VRu₃ [P6₃/mmc], (10-10) facet, film 9.3 angstroms in thickness by HISS → work function 4.50 eV
Ca₂CuO₃ (dicalcium cuprate) [Immm], Mg on the Cu site, site fraction 1/5 by HSEsol → density of states within about 0.4 eV of the Fermi level 0.059 states/eV per atom
YAg₆Al₄ [P-6m2], Zn on the Ag site (4-fold site), site fraction 1/18 by hybrid DFT (HSE06) → density of states within about 0.4 eV of the Fermi level 0.260 states/eV per atom
PtCu [I4₁/amd], (001) facet, film 9.5 angstroms in thickness by hybrid DFT (HSE06) → theoretical band gap 0.00 eV
CrPd₁₄Te [P4/mmm], neutral Pd vacancy (site 3 of 5), 32-atom cell, chemical potentials of the pure elements by DFT-PBEsol → defect formation energy 1.72 eV
Y₆AuAg₅ [P2/m], Hg on the Au site, site fraction 1/4 by hybrid DFT (HSE06) → substitution energy 0.54 eV
UHg₂ [P6/mmm], (11-20) facet, film 5.1 angstroms in thickness by DFT-PBEsol → mean distance to the nearest neighbour 2.950 Å, distance between the film's outermost nuclei 2.977 Å, shortest distance between two atoms 2.950 Å
Nb₁₂CuPb₃ [Fm-3] by hybrid DFT (HSE06) → energy of formation 0.07 eV per atom